Calculated properties

## hexagonal Li3P, +1% biaxial strain parallel to (11-20)
DFT (PBEsol) results
crystallographic density Dx: 1.477 g/cm3
lattice strain perpendicular to the (11-20) planes: -0.261 %
observed: unstrained Li3P (hexagonal, P63/mmc): density 1.43 g/cm³